DFT results

Task: estimate the LDA result for polar orthorhombic ZrO$_{2}$ doped with 6.25% Sc (cation-site basis) with both compensating (1.56%) and uncompensated (1.56%) vacancies on the O sites (zero external stress, one Zr$_{30}$Sc$_{2}$O$_{62}$ SQS supercell, one domain, index 1 for the long axis and 3 for the polar axis, pointing along P relative to fluorite) (remark: not checked against measurements).
Answer: elastic constant C11 381 GPa, elastic constant C22 376 GPa, elastic constant C33 366 GPa, elastic constant C23 132 GPa, elastic constant C13 130 GPa and elastic constant C12 162 GPa